First-principles data

[HSE06 on r2SCAN geometries] a-InGaZnO4, O atom (bonded to 1 In and 3 Zn; to 1 In and 2 Zn without the defect; 2.38 Å from the defect) at an O vacancy holding two H (charge 0; as two H on metals; the missing O was bonded to 1 In, 1 Ga and 1 Zn; nearest metals Ga at 1.8 Å, Zn at 2.2 Å, In at 2.3 Å, Zn at 2.8 Å and Ga at 3.6 Å) (remark: such values missed their lab check; a learned potential made the glass; includes a lasting rearrangement of the glass): ¹⁷O C_Q = -3.72 MHz
[optB88-vdW//rev-vdW-DF2] Ru(cyclo[C(CHCH3)CHCHCHCH])(EtCp) adsorbed on Ru(0001) (remark: the same calculation in rev-vdW-DF2 missed its lab check): formation energy relative to Ru(s), CH4(g) and H2(g) = 11.36 eV
[RPBE on rescaled rev-vdW-DF2 geometries] Al-terminated Al3Ta(110) with one Ta atom 4.0 Å below the surface replaced by Ge, Ge relaxes off the site (remark: the same calculation in rev-vdW-DF2 missed its lab check on pure metals): E_sub (Ge replacing Ta, solid Ge and Ta as references) = 2.25 eV
[LC-ωPBE-D3(BJ)/SMD//B3LYP-D4 with no outer waters] aqueous conversion of [Cu(NH2OH)(H2O)3]⁺ (roughly seesaw, singlet, ligand bound by 1 amine N, protonated at O on N) to [Cu(NH2OH)(H2O)2]⁺ (T-shaped, singlet, ligand bound by 1 amine N, protonated at O on N), balanced by liquid water; ligand, in any protonation state: hydroxylamine (remark: not checked against measurements): ΔG° at 25 °C = -7.4 kJ mol⁻¹
[r2SCAN with HSE06 band edges] cubic SrTiO3 (space group Pm-3m), interstitial Si, with the pure elements as reservoirs (remark: a lower state may be missing; not checked against measurements): formation energy for EF in the middle of the band gap = -1.79 eV, equilibrium charge state for a mid-gap Fermi level = 4 e
[DFT-r2SCAN] O interstitial in 1:4:1 (In:Ga:Zn) amorphous In-Ga-Zn oxide, at a site where it rests at charge 0 as a peroxide ion, with O bonded to Ga at 2.03 Å, Ga at 2.10 Å, and O bonded to Zn at 2.03 Å, In at 2.17 Å, In at 2.25 Å, Fermi level at the conduction band minimum, against ½O2 (remark: a learned potential made the glass; not checked against measurements, and a related check on crystals missed; one site in one model): E_f (q = 0) = 0.76 eV, E_f (q = -2) = -1.83 eV
[transition-state theory on rev-vdW-DF2//r2SCAN+rVV10] amorphous SiO2 surface with an OH density of 4.1 nm⁻², reaction O-H* + SiH3Cl → O-SiH2Cl* + H2, 1.45 nm² cell, gas at 10 Pa (remark: this method missed its lab check on sticking probabilities; one patch of a glass that a learned potential made; the slab has a lower form; with estimated vibrations): log10 k_fwd (k_fwd in s⁻¹, adsorbed reactant) at 250 °C = 0.4
[r2SCAN+rVV10] 6-cation-layer brookite TiO2(100) slab in vacuum, indexed on a 9.2 × 5.4 × 5.1 Å cell, with 1 × (O replaced by 2 Cl) on each face per 28 Å² cell (remark: not checked against measurements): average bond distance of surface chlorine coordinated by 1 cation = 2.23 angstrom, average Bader charge of surface Cl bonded to 1 cation = -0.52 e, mean surface M–(μ_2-Cl) bond distance = 2.40 angstrom, mean QTAIM charge of surface Cl with 2 nearest-neighbour cations = -0.57 e, mean surface M–(μ_2-O) bond distance = 1.79 angstrom, mean QTAIM charge of surface O with 2 nearest-neighbour cations = -0.97 e
[PBE0-D3(BJ)//ωB97X-D3(BJ)] gaseous MnO(OH)2, name: dihydroxooxomanganese (remark: not checked against measurements): IP_vert = 10.11 eV, adiabatic EA = 2.16 eV, anion vertical electron detachment energy (VEDE) = 3.01 eV
[DFT-PBEsol] (0001)-oriented α-Al2O3 with a hydroxylated surface (15.3 bridging OH sites/nm²), band of the O-H stretch of hydrogen-bonded OH bonded to two Al (the 3rd highest in wavenumber of 3 such; one mode per cell) at the reacting site after the step O-H* + SiMe3Cl → O-SiMe3* + HCl, 1.4 nm² cell (remark: not checked against measurements; the product may have lower forms): IR intensity per cell with the field normal to the surface = 0.5 km/mol
[rev-vdW-DF2] the reaction RuH2* → RuH* + H* on Al-terminated RuAl(100) (remark: this method missed its lab check): intrinsic activation energy of the surface step, from the adsorbed reactant = 1.10 eV
[scalar-relativistic PBE0] pair of neutral Be and Ti atoms in vacuum, lowest electronic state found, relative to the separate atoms (remark: not checked against measurements): potential energy of interaction with the atoms 0.3 Å apart = 876.1 eV, potential energy of interaction with the atoms 0.35 Å apart = 602.6 eV, potential energy of interaction with the atoms 0.4 Å apart = 429.7 eV, potential energy of interaction with the atoms 0.45 Å apart = 316.8 eV, potential energy of interaction with the atoms 0.5 Å apart = 240.5 eV, potential energy of interaction with the atoms 0.6 Å apart = 145.8 eV
[optB88-vdW//rev-vdW-DF2] the reaction SiH4* + F* → SiH3* + HF* on Mo(110) (remark: not checked against measurements): ΔrE for separately adsorbed species = 1.37 eV
[ωB97M-V//ωB97X-D3(BJ)] gas-phase dissociation PEt3⁺ → PEt2⁺ + C2H5 (remark: not checked against measurements): energy of dissociation at 0 K = 2.78 eV
[rev-vdW-DF2//r2SCAN+rVV10] amorphous HfO2 surface with an OH density of 6.7 nm⁻², reaction HfCp(OMe)3 → Hf(C5H5)(OMe)2* + OMe* (HfCp(OMe)3 = (cyclopentadienyl)trimethoxohafnium), 1.19 nm² cell (remark: r2SCAN+rVV10 missed its lab check on barriers; a lower path may exist; one patch of a glass that a learned potential made): activation barrier from the adsorbed state = 1.32 eV, ETS relative to the separated reactants = -0.96 eV
[HSE06 on r2SCAN geometries] amorphous In-Ga-Zn oxide (In:Ga:Zn = 1:3:2), In atom (bonded to 5 O; 3.51 Å from the defect) at an O vacancy (charge 0; the missing O was bonded to 1 In and 2 Ga; nearest metals Ga at 1.5 Å, Ga at 1.6 Å, In at 2.7 Å, Zn at 3.3 Å and In at 3.5 Å) (remark: such values missed their lab check, which had only other elements; a learned potential made the glass): ¹¹⁵In nuclear quadrupole coupling constant (C_Q) = -231 MHz
[DFT-HSE06] an O vacancy holding one H in amorphous In-Ga oxide (In:Ga = 1:2), mean over 5 sites with 3 Ga around the site (remark: a learned potential made the glass; not checked against measurements; leaves out levels buried in the valence band; some of its traps are shallow in r2SCAN, and may ionise in a larger cell): filled KS defect level vs. CBM, q = -1 = -1.21 eV
[rev-vdW-DF2] solid W(C4H6)3 (C4H6 has SMILES C=CC=C), molecular crystal, space group P63/m, 2 formula units per primitive cell, hypothetical packing copied from the Mo analogue, an ordered model of a disordered crystal (remark: this method missed its lab check on differences between like compounds): change in zero-point vibrational energy (ZPVE) upon sublimation = -1.9 kJ mol⁻¹
[r2SCAN+rVV10] amorphous Si3N4 with 4.3 NH2 and 4.3 NH per nm², reaction N-H* + MoO2Cl2 → N-MoO2Cl* + HCl at a full inhibitor layer of 2,2,6,6-tetramethyl-3,5-heptanedione (enol) (bound by Hthd + NH2* → C11H19O2* + NH3; 1.7 per nm²), less one molecule per cell,, 1.16 nm² cell (remark: one patch of a glass that a learned potential made; the reference layer relaxed to a lower form; the slab has a lower form): Bader charge of the reacting N atom at the transition state = -1.57 e, Bader charge of the reacting H atom at the transition state = 0.43 e, Bader charge of the reacting Mo atom at the transition state = 2.49 e, Bader charge of the reacting Cl atom at the transition state = -0.60 e
[DFT (LDA)] tetragonal (P42/nmc) ZrO2 with Ge on 6.25% of the cation sites, clamped to the polar phase's (001) plane at -3% biaxial strain, in its own lowest orientation, one quasi-random Zr30Ge2O64 cell (remark: the same calculation in r2SCAN+rVV10 missed its lab check): energy referenced to the polar Pca21 film = -60.3 meV per formula unit
[RPBE//rev-vdW-DF2] elementary step CH3NH2* + * → CH2NH2* + H* on Rh(111): intrinsic activation energy of the surface step, from the adsorbed reactant = 0.97 eV, transition-state energy relative to the gas-phase reactant = 0.38 eV
[DFT (LDA)] polar orthorhombic (Pca21) Hf0.5Zr0.5O2 with Al on 6.25% of the cation sites, Gd on 6.25% of the cation sites and compensating vacancies on 3.12% of the O sites, stress-free, one quasi-random Hf14Zr14Al2Gd2O62 cell, single domain, axis 1 the long one and 3 along the polarization as counted from fluorite (remark: not checked against measurements; functionals disagree widely): 33 component of the piezoelectric stress tensor e = -3.12 C m⁻²
[r2SCAN+rVV10] Ge-substituted Pca2₁ Hf0.5Zr0.5O2, 6.25% of cation sites, (001) film at -3% biaxial strain, one quasi-random Hf15Zr15Ge2O64 cell, uniform polarization reversal with oxygen crossing the cation planes, through Pbcm: volume per cation at the transition state = 31.90 Å³, computed VBM–CBM gap (at the transition state) = 4.1 eV
[rev-vdW-DF2] process 1/2 Ga2Cl4H2 (solid) → GaCl2H (gas), molecular crystal, space group C2/c, 2 formula units per primitive cell (remark: this method missed its lab check on differences between like compounds): change in zero-point vibrational energy (ZPVE) upon sublimation = -3.3 kJ mol⁻¹
[r2SCAN+rVV10] SiO2 on Si0.75Ge0.25(110) strained to Si, Si dangling bond (backed by three Si, a centre of the Pb family) near the interface, 0.9 Å into the Si0.75Ge0.25 from interface 1, total charge 0, reaction: Si• + HF → Si-F + H (remark: one path at one site in one model; the released atom ends up bonded, not free; not checked against measurements): formation energy of the initial state from the neutral dangling bond and gas-phase HF = -0.23 eV, transition-state energy, ETS, with the bare neutral dangling bond and HF in the gas phase as the energy zero = 0.80 eV, final-state energy, EFS, with the bare neutral dangling bond and HF in the gas phase as the energy zero = -0.37 eV, total-energy change from separated reactants to separated products = 0.18 eV
[PBE0-D3(BJ)//ωB97X-D3(BJ)] gas-phase dissociative ionization e⁻ + ZrCl4(py) → ZrCl4⁺ + pyridine + 2 e⁻, py: pyridine (remark: not checked against measurements): thermochemical threshold at 0 K = 12.07 eV
[r2SCAN+rVV10] clean Cu(111), bis(dimethylamino)dimethylsilane adsorbed, 0.88 nm² cell: adsorption energy for molecular (undissociated) adsorption, negative if favorable = -1.16 eV
[LAK on r2SCAN geometries] amorphous Ga2O3, O atom (bonded to 3 Ga; 2.91 Å from the defect) at an O vacancy (charge 0; the missing O was bonded to 3 Ga; nearest metals Ga at 1.5 Å, Ga at 1.6 Å, Ga at 2.2 Å, Ga at 3.4 Å and Ga at 3.5 Å) (remark: such values missed their lab check; a learned potential made the glass): ¹⁷O C_Q = 5.02 MHz
[rev-vdW-DF2] SiFI3* on Si-terminated t-MoSi2(112) (remark: an adsorbate has partly split): ΔE_ZPE,ads = -0.03 eV, net atoms-in-molecules (AIM) charge of the adsorbate = -0.74 e, ΔΦ (after minus before adsorption) at one adsorbate per 1.24 nm² = 0.26 eV, ω_max of the adsorbate (harmonic) = 775 cm-1
[r2SCAN+rVV10] Si-substituted Pca2₁ ZrO2, 6.25% of cation sites, (001) film at -3% biaxial strain, one quasi-random Zr30Si2O64 cell: cell volume divided by the number of cation sites = 32.55 Å³, mean polar off-site displacement of the anion sublattice from fluorite = 0.283 angstrom, average in-plane normal stress, (σ1 + σ2)/2, tension positive = -10.8 GPa
[rev-vdW-DF2//r2SCAN+rVV10] amorphous Ta2O5 surface with an OH density of 4.7 nm⁻², reaction O-H* + Zr(NMe2)4 → O-Zr(NMe2)3* + HNMe2 (first ligand exchange), 1.27 nm² cell (remark: r2SCAN+rVV10 missed its lab check on barriers; a barrierless path may exist; a lower path may exist; one patch of a glass that a learned potential made): activation energy from the adsorbed state = 0.05 eV, ETS relative to separated reactants = -1.37 eV, Eb,rev referenced to the adsorbed products = 0.54 eV
[DFT-r2SCAN] YPdZn (space group #62), axes b < a < c: lattice constant a = 6.968 angstrom, cell length b = 4.144 angstrom, cell parameter along the c axis = 8.064 angstrom